First-principles data

According to r2SCAN, an O atom (bonded to 3 Zn; 3.12 Å from the defect) at interstitial H (charge +1; as a hydroxyl; nearest metals Zn at 2.4 Å, Zn at 2.6 Å, In at 2.7 Å, Ga at 3.0 Å and In at 3.0 Å) in non-crystalline InGaZnO4 formed by cooling at 270 kelvin per picosecond (remark: such values missed their lab check; a learned potential made the glass; includes a lasting rearrangement of the glass) has a quadrupole coupling C_Q of ¹⁷O of 4.85 MHz and a field-gradient asymmetry η of 0.21.